DFT results

PbGeH$_{8}$ [Amm2, no. 38] by r2SCAN (remark: doubtful: it includes the strain energy of another functional's geometry) => formation energy 0.26 eV per atom
CsCrF4 [P-62m] by PBE+U => formation energy -3.11 eV per atom
CaCuO$_{2}$ (calcium copper oxide) [P4/mmm, no. 123] by PBEsol => formation energy -1.86 eV per atom
L12 Fe$_{3}$Pd by r2SCAN+rVV10 (remark: doubtful: it includes the strain energy of another functional's geometry) => formation energy 0.03 eV per atom
CuCoCrF$_{6}$ (copper cobalt chromium fluoride) [P4$_{2}$nm, no. 102] by PBE+U => formation energy -2.38 eV per atom
Cu6AlBi [Pmm2, No. 25] by PET-OMat-S (machine-learned potential) => formation energy 0.03 eV per atom
EuPd$_{2}$Ge$_{2}$ (europium palladium germanide) [P4/nmm, no. 129] by PBE => formation energy -0.74 eV per atom
As$_{2}$AlN$_{3}$ [R3, no. 146] by LDA (remark: doubtful: it includes the strain energy of another functional's geometry) => formation energy 0.03 eV per atom
Cu3NbSe2S2 [Cmm2] by PET-MAD-S 1.6 (machine-learned potential) => formation energy -0.68 eV per atom
LiO3Cl [Pnma] by MACE-MPA-0 (machine-learned potential) => formation energy -0.84 eV per atom; vs lab value: LiO3Cl (phase not stated): formation enthalpy = -87.36 kcal/mol
B$_{2}$NP [P-6m2, no. 187] by LDA => formation energy 0.06 eV per atom
CrMoB$_{4}$ (chromium molybdenum boride) [P-6m2, no. 187] by PET-OMat-S (machine-learned potential) => formation energy -0.41 eV per atom
YSc$_{4}$InN$_{6}$ (yttrium scandium indium nitride) [P4mm, no. 99] by PBE (remark: doubtful: it includes the strain energy of another functional's geometry) => formation energy -1.47 eV per atom
MnV$_{2}$Cr$_{3}$C$_{8}$ (manganese vanadium chromium carbide) [Pmm2, no. 25] by PBE => formation energy 0.37 eV per atom
Pb$_{3}$ZrTi$_{2}$O$_{9}$ (lead zirconium titanium oxide) [Pmm2, no. 25] by WC => formation energy -2.53 eV per atom
Zr$_{3}$Fe$_{6}$Sn$_{2}$C (zirconium iron tin carbide) [P-3m1, no. 164] by PBEsol => formation energy 0.10 eV per atom